Calculated properties

NaSn2As2 (R-3m), (11-20) surface, 6.1 Å film by r2SCAN meta-GGA (remark: doubtful: it includes the strain energy of another functional's geometry) => surface formation energy 0.7 J/m2
scheelite-type AgReO4, (001) surface, 5.7 Å film by DFT (PBEsol) => surface formation energy 0.2 J/m2
TiNbRu2 (P4/mmm), (110) surface, 6.5 Å film by DFT (PBEsol) => surface formation energy 2.6 J/m2
MoPt2-type VPt2 (Immm), (001) surface, 12.6 Å film by DFT (PBEsol) (remark: doubtful: it includes the strain energy of another functional's geometry) => surface formation energy 2.7 J/m2
bcc Fe (Im-3m), (111) surface, 7.3 Å film by DFT (PBE) => surface formation energy 2.8 J/m2; vs measured: Fe (bcc, Im-3m): mean surface energy = 2.1 J/m²
Zr3CN2 (Immm), (001) surface, 9.9 Å film by SevenNet-0 (machine-learned potential) => surface formation energy 2.0 J/m2
NaZnP (P4/nmm), (100) surface, 12.0 Å film by revPBE (remark: doubtful: it includes the strain energy of another functional's geometry) => surface formation energy 0.4 J/m2
GaVC2 (R3m), (11-20) surface, 9.9 Å film by PET-OMat-S (machine-learned potential) => surface formation energy 1.7 J/m2
zircon LuVO4, (110) surface, 7.5 Å film by SevenNet-0 (machine-learned potential) => surface formation energy 0.8 J/m2
AgAl3 (P-6m2), (11-20) surface, 13.0 Å film by r2SCAN meta-GGA => surface formation energy 1.0 J/m2
Li2SiO3 (Cmc21), (110) surface, 4.7 Å film by PBEsol+D3 (remark: doubtful: it includes the strain energy of another functional's geometry) => surface formation energy 1.2 J/m2
IrCo2 (C2/c), (001) surface, 4.2 Å film by PET-OMat-S (machine-learned potential) => surface formation energy 2.1 J/m2
NiIn2 (I4/mcm), (101) surface, 10.5 Å film by r2SCAN meta-GGA (remark: doubtful: it includes the strain energy of another functional's geometry) => surface formation energy 0.8 J/m2
In2GaAlAs4 (Cm), (010) surface, 10.5 Å film by MS2 (remark: doubtful: it includes the strain energy of another functional's geometry) => surface formation energy 0.6 J/m2
Ti2Pd3 (Cmcm), (001) surface, 4.6 Å film by rev-vdW-DF2 (remark: doubtful: it includes the strain energy of another functional's geometry) => surface formation energy 1.8 J/m2
Fe2Ni (P-3m1), (10-10) surface, 13.5 Å film by MEAM (force field) => surface formation energy 2.3 J/m2
rutile MgF2, (101) surface, 10.3 Å film by DFT (PBEsol) (remark: doubtful: it includes the strain energy of another functional's geometry) => surface formation energy 0.8 J/m2
Ta2NbGe4Si2 (C222), (001) surface, 13.4 Å film by DFT (PBEsol) => surface formation energy 2.1 J/m2
PtSeTe (P3m1), (11-20) surface, 7.8 Å film by DFT (PBEsol) => surface formation energy 1.0 J/m2
CaBi2 (Cmcm), (001) surface, 9.1 Å film by SevenNet-0 (machine-learned potential) => surface formation energy 0.3 J/m2
MgTiO3 (C2/m), (001) surface, 6.4 Å film by DFT (PBEsol) => surface formation energy 0.6 J/m2
WMoGe2 (P-3m1), (10-10) surface, 10.9 Å film by DFT (PBEsol) => surface formation energy 1.9 J/m2
NiZrP2 (P4/nmm), (100) surface, 7.2 Å film by AM05 (remark: doubtful: it includes the strain energy of another functional's geometry) => surface formation energy 1.9 J/m2
CaMgSi (Pnma), (010) surface, 8.8 Å film by DFT (PBEsol) => surface formation energy 1.1 J/m2
NiCuAl (P3m1), (11-20) surface, 8.0 Å film by PET-OMat-S (machine-learned potential) => surface formation energy 1.6 J/m2
MgAg2Al (Fm-3m), (110) surface, 6.9 Å film by DFT (PBEsol) (remark: doubtful: it includes the strain energy of another functional's geometry) => surface formation energy 1.0 J/m2
LiCrRu2 (Fm-3m), (110) surface, 6.2 Å film by DFT-LDA (remark: doubtful: it includes the strain energy of another functional's geometry) => surface formation energy 2.5 J/m2
hcp Ru (P63/mmc), (0001) surface, 4.3 Å film by DFT-LDA (remark: doubtful: it includes the strain energy of another functional's geometry) => surface formation energy 3.2 J/m2
GaAlNAs (P3m1), (11-20) surface, 7.1 Å film by DFT (PBE) (remark: doubtful: it includes the strain energy of another functional's geometry) => surface formation energy 0.1 J/m2
YInN2 (I41/amd), (001) surface, 7.0 Å film by DFT (PBEsol) => surface formation energy 1.1 J/m2
η-AuSn4 (Ccce), (001) surface, 10.0 Å film by DFT (PBE) => surface formation energy 0.4 J/m2
InGaAlAs3 (P63mc), (10-10) surface, 3.5 Å film by r2SCAN meta-GGA => surface formation energy 0.5 J/m2